Calculated properties

Zr₃S₂Te₃Se (#1); SOGGA11 (remark: doubtful: it includes the strain energy of another functional's geometry); excess enthalpy over a mechanical mixture of R3 Zr₃S₂Se₄ and R3 Zr₃S₂Te₄: -1.215 meV atom⁻¹